Computed values

According to SCAN, ScInN2 (Pmm2) (ε_biax = +0.75% in the (001) plane) (remark: doubtful) has a directional harmonic mean hole mass ⟨1/mh*⟩⁻¹ of 0.832 m0.
According to PET-MAD-S 1.6 (machine-learned potential), CuAlTi2O6 (R3) (-1.5% biaxial strain in the (0001) plane) has a volume per atom of 9.6 Å³/atom.